Ti3Nb2C4 in C2/m, (1 0 1) facet by DFT (r2SCAN) -> WF 4.2 eV
Re12Os17 in I-43m by DFT (r2SCAN) -> magnetic moment 0.0 μB/atom